Calculated properties

amorphous In-Ga oxide (In:Ga = 1:5), O atom (bonded to 1 In and 2 Ga; 2.98 Å from the defect) at an O vacancy (charge +2; the missing O was bonded to 1 In and 2 Ga; nearest metals Ga at 2.5 Å, In at 2.7 Å, In at 3.4 Å, Ga at 3.6 Å and Ga at 3.7 Å)
functional: HSE06 on r2SCAN geometries
remark: such values missed their lab check; a learned potential made the glass; includes a lasting rearrangement of the glass
¹⁷O quadrupole coupling constant (C_Q): 5.08 MHz

bixbyite In2O3 (space group Ia-3), Mg on In's site next to Mg on In's site, charge -1, spin 1/2, on the In site with 6 O at a mean 2.18 Å and the In site with 6 O at a mean 2.19 Å, about C1 symmetry, nucleus: In with 6 O at 2.12 to 2.27 Å, 2.27 Å from the atom with the most spin
functional: HSE06
remark: this charge is never the stable one
¹¹⁵In nuclear quadrupole coupling constant: 171 MHz
nuclear quadrupole coupling asymmetry η: 0.64
N↑ − N↓ in the atom's Voronoi cell: -0.006 electrons
atomic s spin population ρ_s (PAW sphere): -0.003 electrons
l = 1 component of the spin population in the atom's PAW sphere: -0.005 electrons
atomic d spin population ρ_d (PAW sphere): -0.001 electrons

polar orthorhombic (Pca21) ZrO2 with La on 6.25% of the cation sites and Cl on 3.12% of the anion sites, stress-free, one quasi-random Zr30La2O62Cl2 cell, uniform polarization reversal through the tetragonal structure
functional: r2SCAN+rVV10
remark: not checked against measurements
activation barrier for ferroelectric switching: 73.8 meV per formula unit
energy of the switched state relative to the initial state, with the dopant sites unchanged: 30.3 meV per formula unit
P_sp (half the switching charge along c): 51.0 μC/cm²

monoclinic HfO2 (space group P21/c), Zr on Hf's site next to interstitial H, charge 0, spin 1/2, about C1 symmetry, nucleus: Zr with 7 O at 2.14 to 2.25 Å and 1 H at 2.34 Å, part of the defect and with the most spin
functional: PBEsol on HSE06 geometries
remark: this charge is never the stable one
N↑ − N↓ in the atom's Voronoi cell: 0.367 electrons

polar orthorhombic (Pca21) HfO2 with Sr on 6.25% of the cation sites and W on 6.25% of the cation sites, stress-free, one quasi-random Hf28Sr2W2O64 cell, single domain, axis 1 the long one and 3 along the polarization as counted from fluorite
functional: LDA
remark: not checked against measurements
piezoelectric coefficient d33: -3.1 pm/V
piezoelectric coefficient d31: -2.4 pm/V
piezoelectric coefficient d32: -1.4 pm/V
piezoelectric coefficient d15: -1.6 pm/V
piezoelectric coefficient d24: 8.6 pm/V
piezoelectric strain coefficient d33,f of a laterally clamped film, along c: -4.42 pm/V

cubic InP (space group F-43m, #216), Mn_In defect, ground-state configuration in each charge state
functional: r2SCAN
isotropic elastic dipole in charge state -1 with the Fermi level at the VBM (positive for lattice expansion): -3.5 eV

aqueous cleavage of the Si-Si bond of SiH(OSiH3)(SiH3)-SiH3 (a cluster model of silicon's native oxide) by HF2⁻ with NH4⁺, 3 more waters included explicitly, 1 mol dm⁻³ etchant with its components already associated, proceeds associatively
functional: ωB97M-V/C-PCM//B3LYP-D4
remark: this method missed its lab check
G_rel of the product complex (25 °C, reference: infinitely separated reactants): -94.3 kJ/mol

Ni at the Σ13(431)[-111] symmetric tilt GB in bcc Mo, sitting substitutionally on Mo positions, solute excess counted as 0.99 solute atoms per nm²
functional: r2SCAN + Landauer transport
remark: this method missed its lab check on pure metals' clean boundaries; may not be converged
change in specific resistance relative to the clean grain boundary: 0.047 fΩ m²
specific resistance: 0.857 fΩ m²
average reflection probability R: 50.4 %
Landauer conductance per unit cross-sectional area: 0.5879 ×10¹⁵ S/m²

ordered Ga0.75Al0.25P (space group P-43m, #215), Ir_Ga defect, chemically ordered alloy, elemental reservoirs (Δμ_i = 0 for all species)
functional: r2SCAN with HSE06 band edges
remark: a lower state may be missing; not checked against measurements
formation energy (E_F = E_g/2): 2.02 eV
stable charge state q at midgap E_F: 0.00 e

metathesis reaction MoH(O)2I + SiH4 → MoH2(O)2 + SiH3I in the gas phase
functional: transition-state theory with Eckart tunneling on ωB97M-V//ωB97X-D3(BJ)
remark: not checked against measurements
log10 k_HPL at 100 °C (k in cm³/molecule/s): -25.4
log10 k_HPL at 200 °C (k in cm³/molecule/s): -22.8
log10 k_HPL at 300 °C (k in cm³/molecule/s): -21.2
log10 k_HPL at 400 °C (k in cm³/molecule/s): -19.9

dissociation of adsorbed Rh(cyclo[CCH2CH2CHCHCH2CH2CH]) into Rh* and cyclo[CCH2CH2CHCHCH2CH2CH]* on Rh(100)
functional: r2SCAN+rVV10//rev-vdW-DF2
remark: this method puts whole depositions too far uphill
reaction energy relative to isolated adsorbed species, without coadsorbate interactions: 0.12 eV

wurtzite AlN (space group P63mc, #186), Ag_Al defect, charge -1, spin 1/2, about C3v symmetry, nucleus: Ag with 4 N at 2.14 to 2.18 Å, part of the defect, 2.14 Å from the atom with the most spin
functional: r2SCAN on HSE06 geometries
N↑ − N↓ in the atom's Voronoi cell: 0.301 electrons

gaseous SbCl2(OSiMe3), name: dichloro(trimethylsiloxo)antimony
functional: ωB97M-V//ωB97X-D3(BJ)
Sb 5p character of the excess-electron orbital in the relaxed anion: 78 %
Cl 3p character of the excess-electron orbital in the relaxed anion: 14 %
O 2p character of the excess-electron orbital in the relaxed anion: 4 %
rms radius of the anion orbital holding the extra electron after geometry relaxation: 1.9 Å

Co(tmeda)Cl2 adsorbed on Si-terminated CoSi2(111), tmeda: tetramethylethylenediamine
functional: RPBE//rev-vdW-DF2
remark: the same calculation in rev-vdW-DF2 missed its lab check; some starts fell apart, so it may be short-lived
energy of adsorption (negative = exothermic): -0.30 eV

aqueous conversion of [Hf(HPO4)(OH)(H2O)4]⁺ (pentagonal bipyramidal, singlet, ligand bound by 2 phosphoryl O, protonated at phosphoryl O) to [Hf(H2PO4)(OH)2(H2O)4]⁺ (pentagonal bipyramidal, singlet, ligand bound by 1 phosphoryl O, protonated at phosphoryl O ×2), balanced by liquid water; ligand, in any protonation state: phosphate
functional: LC-ωPBE-D3(BJ)/SMD//B3LYP-D4 with no outer waters
remark: not checked against measurements
ΔG°(25 °C): 18.1 kJ/mol

gaseous IrCl(OH), name: chloro(hydroxo)iridium
functional: binary-encounter-Bethe (BEB) theory on G0W0 levels//ωB97X-D3(BJ)
remark: not checked against measurements
total cross section for ionization by electron impact at 70 eV: 11.6 Å²
total cross section for ionization by electron impact at 100 eV: 11.3 Å²
total cross section for ionization by electron impact at 200 eV: 9.15 Å²
total cross section for ionization by electron impact at 500 eV: 5.46 Å²
total cross section for ionization by electron impact at 1000 eV: 3.34 Å²

an extra N atom in amorphous TiN, mean over cells
functional: r2SCAN
remark: not checked against measurements; exchange with the host's own atoms wasn't searched, and may be easier; a learned potential made the glass
ΔZPE of the permeation activation energy, from gas-phase N2: -0.01 eV

amorphous indium gallium zinc oxide with an atomic ratio of In:Ga:Zn = 5:1:6, O atom (bonded to 1 In and 3 Zn; 3.17 Å from the defect) at interstitial H (charge -1; as H on metal; nearest metals Zn at 1.7 Å, Zn at 1.8 Å, Zn at 2.9 Å, Zn at 2.9 Å and In at 3.1 Å)
functional: LAK on r2SCAN geometries
remark: such values missed their lab check; a learned potential made the glass; usually not the lowest form at this charge
¹⁷O quadrupole coupling constant (C_Q): 2.33 MHz

silanol-terminated SiO2 (α-cristobalite, (101) face) with 4.9 single ≡Si–OH sites per nm², O atom (in C4H10AlO3; bonded to H and O; donating an H bond to O) of the adsorbed product of the step O-AlEt2* + O3 → O-AlEt(CH2CH2-OOOH)* (earlier: AlEt3 monomer binds at O-H and loses Et as C2H6), areal coverage of 0.61 per square nanometer
functional: r2SCAN on r2SCAN+rVV10 geometries
remark: the product may have lower forms
ground-state Bader charge of O: -0.65 e

H-saturated 4H-SiC(000-1) (one H on each topmost C) after 6.1 HCl/nm² of adsorption, removal of one surface atom as SiCl4(g), periodic surface cell, 0.98 nm² in area
functional: r2SCAN+rVV10
remark: not checked against measurements; a rebuilt layer, which a real surface needn't reach; an upper bound; on the hexagonally stacked one of this polytype's two terraces
lowest removal energy found among the sites, with any ligands supplied by the surface: 2.93 eV

monoclinic O2Zr, Cl_O-Ta_Zr pair, charge +1, spin 1/2, on the O site with 3 Zr at a mean 2.09 Å, about C1 symmetry, nucleus: Cl with 1 Ta at 2.37 Å, 2 Zr at 2.45 to 2.61 Å and 3 O at 2.63 to 2.71 Å, part of the defect, 2.37 Å from the atom with the most spin
functional: r2SCAN on HSE06 geometries
eQV_zz/h for ³⁵Cl: -13.0 MHz
N↑ − N↓ in the atom's Voronoi cell: 0.027 electrons

α-Al2O3(0001) (hydroxylated, bridging OH: 15.3 nm⁻²), band of the O-H stretch of hydrogen-bonded OH bonded to two Al and Zn (the higher in wavenumber of 2 such; one mode per cell) at the reacting site after the step O-SiMe3* + ZnEt2 → O-ZnEt* + SiMe3Et (earlier: SiMe3(NMe2) binds at O-H and loses NMe2 as HNMe2), computational cell 1.4 nm² in area
functional: rev-vdW-DF2
remark: not checked against measurements; the product may have lower forms
surface-normal component of the infrared intensity per cell: 0.8 km/mol

clean GaAs(001)-β2(2×4), reaction AsH2C(CH3)3(g) → AsHC(CH3)3* + H* (dissociative adsorption) at the two atoms of one dimer (bare As and bare As), dimer in the top layer, surface cell of 2.55 nm²
functional: HSE06-D3(BJ)//r2SCAN+rVV10
remark: not checked against measurements
energy of the product relative to the separated reactants: 1.03 eV
product energy referenced to the separated reactants, at the energetically preferred site found: -1.07 eV

reaction Al(iPr-amd)(CH3)* → Al(CH3)* + iPr-amd* on Al/Cu-terminated θ-CuAl2(101), iPr-amd: N,N'-diisopropylacetamidinate
functional: r2SCAN+rVV10//rev-vdW-DF2
remark: the same calculation in rev-vdW-DF2 missed its lab check; the surface itself rearranges
E_a from the adsorbed reactant: 1.50 eV